Computed values

crystal  symmetry  system  functional  remark  formation energy [eV]
KAuCl4  P21/c  neutral Cl vacancy (site 2 of 4), 24-atom cell, from the pure elements  PBE  -  1.40
tetragonal potassium zinc arsenide (KZn4As3)  P4/mmm  neutral Zn antisite on the As site (Zn_As) (8-fold site), 32-atom simulation cell, with respect to the elemental phases  PET-OMAD-S (machine-learned potential)  -  1.12
Au2PbP2  Cmcm  neutral P-on-Au antisite (3-fold site), 30-atom cell, from the pure elements  rev-vdW-DF2  doubtful: it includes the strain energy of another functional's geometry  0.98
triclinic GeN4Si2  P1  neutral Ge interstitial (Ge_i), 28-atom simulation cell, with respect to the elemental phases  PET-OMat-S (machine-learned potential)  -  4.57
monoclinic CHfN4Zr4  C2/m  neutral Zr-site vacancy (V_Zr) (next to 6 N), 30-atom simulation cell, with respect to the elemental phases  PET-OMAD-S (machine-learned potential)  -  3.63
trigonal HfSe2Te2Zr  P-3m1  neutral Zr antisite on the Hf site (Zr_Hf), 24-atom simulation cell, with respect to the elemental phases  SevenNet-0 (machine-learned potential)  doubtful: it includes the strain energy of another functional's geometry  -0.14
SnSb2Te4  -  neutral Sn vacancy in a sheet, 28-atom cell, from the pure elements  PBE  -  1.35
Zn2SeTe  R3m  neutral Se interstitial, under +0.5% of biaxial strain in the (0001) plane ({111} on the underlying cubic axes), 28-atom cell, from the pure elements  r2SCAN  doubtful: it includes the strain energy of another functional's geometry  1.86